Simulation summary

Q: What does LAK give for interstitial N in a stack of amorphous ZrO2 between TiN(001) electrodes with 5.2 more O per nm² (0.9 Å from the electrode's outer plane at interface 1, 8.6×10¹³ per cm²) (remark: one site in one model)?
A: The number of Bader electrons that the electrode gains from the defect is -0.97 and the Bader charge of the N atom is -1.04 e.